When the reaction O-H* + InMe3 → O-InMe2* + CH4 (InMe3 = trimethylindium) at a full inhibitor layer of (dimethylamino)trimethylsilane (bound by SiMe3(NMe2) + H* → SiC3H9* + C2H7N; 2.5 per nm²), less one molecule per cell, on amorphous HfO₂ with 6.7×10¹⁴ OH/cm² (1.19 nm² cell, gas at 10 Pa) is calculated with transition-state theory on r2SCAN+rVV10 (remark: not checked against measurements; one patch of a glass that a learned potential made; with estimated vibrations), the log₁₀ of the net reaction rate per surface site (s⁻¹) at 150 °C, side reactions ignored is 2.0, the log₁₀ of the net reaction rate per surface site (s⁻¹) at 250 °C, side reactions ignored is 1.1 and the log₁₀ of the net reaction rate per surface site (s⁻¹) at 350 °C, side reactions ignored is 0.5.